Simulation summary

hafnium zirconium tin sulfide HfZr2SnS8 [#8]
functional: r2SCAN+D3(BJ)
electron effective mass m*: 0.58 m_0

cesium tin lead iodide Cs4Sn3PbI12 [#229]
functional: optB88-vdW
electron effective mass m*: 0.14 m_0

zinc aluminum gallium oxide Zn6AlGa3O12 [#6]
functional: LDA
electron effective mass m*: 0.21 m_0

yttrium scandium nitride YScN2 [#123]
functional: r2SCAN
remark: doubtful
electron effective mass m*: 0.22 m_0

cadmium mercury zinc selenide CdHgZn2Se4 [#6]
functional: PBEsol+D3
remark: doubtful: the gap is so narrow that the bands may be inverted
electron effective mass m*: 0.03 m_0

Ge2BiSb3Te8 [#6]
functional: LDA
remark: doubtful: the gap is so narrow that the bands may be inverted
electron effective mass m*: 0.11 m_0

indium aluminum gallium oxide In2AlGaO6 [#146]
functional: PBE
electron effective mass m*: 0.24 m_0

WMoO4 [Cm], sheet, 2 layers
functional: PBE
electron effective mass m*: 0.42 m_0

SnHfSiO6 [#3]
functional: PBEsol
electron effective mass m*: 0.82 m_0

hafnium titanium oxide HfTiO4 [#31]
functional: PBE
remark: doubtful
electron effective mass m*: 1.62 m_0

CdMgAl3GaO8 [#160]
functional: PBEsol
electron effective mass m*: 0.31 m_0

Zn2TeSe [Pmc21]
functional: PBEsol
electron effective mass m*: 0.09 m_0

YAl3P3N [#8]
functional: vdW-DF-C09
electron effective mass m*: 0.47 m_0

cadmium zinc oxide CdZn3O4 [#6]
functional: r2SCAN
electron effective mass m*: 0.14 m_0

Cs3Cu2AuZr3N6 [#21]
functional: PBEsol
remark: doubtful: the gap is so narrow that the bands may be inverted
electron effective mass m*: 0.26 m_0

MgZn4SSe4 [R3m]
functional: PBE
electron effective mass m*: 0.12 m_0